First-principles data

Q: What does PBEsol give for Ta2NbC2 (C2/c) (remark: without LO-TO splitting)?
A: The highest Γ-point phonon frequency is 710 cm^-1.

Q: What does r2SCAN give for Y4In3GaSe2 (Pm) (under uniaxial strain of +2.4% in the [010] direction) (remark: without LO-TO splitting)?
A: The highest Γ-point phonon frequency is 221 cm^-1.

Q: What does HSE06 give for Ba2MgCu (R3m) (at the lattice parameters of Ba2MgPd)?
A: The N(E) within ~0.2 eV of EF is 0.741 states/eV per atom and the avg. Fermi velocity vF is 4.319 10⁵ m/s.

Task: estimate the PBEsol result for orthorhombic calcium zirconium oxide (Pnma).
Answer: total (electronic + ionic) dielectric constant 40.2
Measurements on CaZrO3 (Pnma) find a static permittivity of 28 (perovskite, ceramic).

Q: What does HSEsol give for In4N2PSb (P3m1) (-1% biaxial strain in the (0001) plane)?
A: The computed band gap is 0.00 eV.

Task: estimate the PBEsol result for CdZn3W4O16 (P2) (remark: without LO-TO splitting).
Answer: highest Γ-point phonon frequency 879 cm^-1

Task: estimate the LAK result for RaGa2Br6 (R3).
Answer: directional harmonic mean hole mass ⟨1/mh*⟩⁻¹ 2.350 m₀

Q: What does mBEEF give for Ru3Pt2Ni (P4/mmm) ((100) plane strained biaxially by +1.5%)?
A: The N(E) within ~0.2 eV of EF is 1.142 states/eV per atom, the total energy per atom referenced to zero strain is 9.584 meV per atom and the mean in-plane stress (negative in compression) is 7.471 GPa.

Task: estimate the LDA result for Sc6Ag4AlIn (I4/mmm).
Answer: N(E) within ~0.4 eV of EF 0.928 states/eV per atom

Task: estimate the r2SCAN result for cubic lutetium pyrogermanate (remark: without LO-TO splitting).
Answer: highest Γ-point phonon frequency 783 cm^-1

Task: estimate the mBEEF result for Cr2SiMoC4 (P3m1).
Answer: V/N 11.5 Å3/atom

Task: estimate the AM05 result for NaLiCdO2 (P3m1) ((11-20) plane strained biaxially by +1.5%).
Answer: V/N 13.0 Å3/atom

Q: What does SCAN give for Cs4Mg2SnSi (Amm2) (remark: doubtful: it includes the strain energy of another functional's geometry)?
A: The formation energy is -0.11 eV atom⁻¹.

Task: estimate the r2SCAN result for Cs2FCl (R-3m).
Answer: conduction-band effective mass 0.42 m₀

Q: What does BEEF-vdW give for AgHg2InS4 (I-42m)?
A: The formation energy is -0.27 eV atom⁻¹.

Q: What does PBEsol give for V2AlZn5 (C222)?
A: The lowest zone-centre optic mode frequency (negative when imaginary) is 78.49 cm^-1.

Q: What does PBEsol give for Sc2Se (P6_3mc)?
A: The lowest zone-centre optic mode frequency (negative when imaginary) is 62.08 cm^-1.

Q: What does SCAN give for CaGeN (P4/nmm)?
A: The computed band gap is 0.00 eV.

Q: What does r2SCAN+D3(BJ) give for La4TeSe3At4 (Cm)?
A: The directional harmonic mean hole mass ⟨1/mh*⟩⁻¹ is 0.699 m₀.

Q: What does r2SCAN+D3(BJ) give for Hf2TiS5Se (Cm) (under uniaxial strain of +1.5% in the [100] direction)?
A: The maximum first-shell Se–neighbour separation r_max is 2.646 Å and the average Poisson strain is -0.292 %.

Q: What does rVV10 give for ZnGeSe3 (R-3)?
A: The V/N is 23.7 Å3/atom.

Task: estimate the r2SCAN result for Zn4SeS2Te (I-4) ((100) plane strained biaxially by +2%).
Answer: total (electronic + ionic) dielectric constant 9.8

Task: estimate the PBEsol result for InScO2 (C2/m).
Answer: V/N 15.2 Å3/atom

Q: What does PBEsol give for YCd (R-3m)?
A: The c33 is 126.8 GPa, the c44 is 26.30 GPa, the max. Γ phonon freq. (computed cell) is 140.8 cm^-1, the polycrystalline Poisson's ratio ν (Hill average) is 0.298, the longitudinal sound velocity vl (polycrystalline) is 3.966 km/s and the S-wave velocity of the polycrystalline material is 2.128 km/s.

Q: What does r2SCAN give for V5Mo2 (I4/mmm) (under 2.5 GPa pressure)?
A: The relative change in volume ΔV/V0 is -1.130 %.

Task: estimate the PBEsol result for Rb2SeCl4IBr (I4mm) ((110) biaxial strain, ε∥ = +2.4%, ε⊥ = 0) (remark: without LO-TO splitting).
Answer: highest Γ-point phonon frequency 262 cm^-1

Q: What does HSE06+BSE give for indium niobate (P2/c) (under 8 GPa pressure)?
A: The exciton binding energy (lowest direct state) is 0.538 eV, the energy of the first bright exciton is 4.622 eV and the index of refraction at 589 nm (excitons included) is 2.295.

Task: estimate the r2SCAN result for zirconium orthosilicate (I4_1/amd) ((110) plane strained biaxially by +1.5%).
Answer: total (electronic + ionic) dielectric constant 13.1
Measurements on unstrained ZrSiO4 (tetragonal, I41/amd) find a static permittivity of 12.

Task: estimate the MACE-MPA-0+D3(BJ) (machine-learned potential) result for tristrontium silicate (P-43m).
Answer: formation energy -3.16 eV atom⁻¹

Q: What does PBEsol give for Zr2SiP3 (P-4m2)?
A: The ρλ along the c-axis is 78.86 10⁻¹⁶ Ω m².

Q: What does HSE06 give for Mg5CdS6 (C2/m)?
A: The computed band gap is 3.07 eV.

Task: estimate the rVV10 result for CaPb2Cl6 (C2/m).
Answer: directional harmonic mean hole mass ⟨1/mh*⟩⁻¹ 2.622 m₀, Voigt–Reuss–Hill shear modulus 8.97 GPa, Young's modulus (Voigt–Reuss–Hill average) 23.78 GPa, max. Γ phonon freq. (computed cell) 245.2 cm^-1 and polycrystalline Poisson's ratio ν (Hill average) 0.326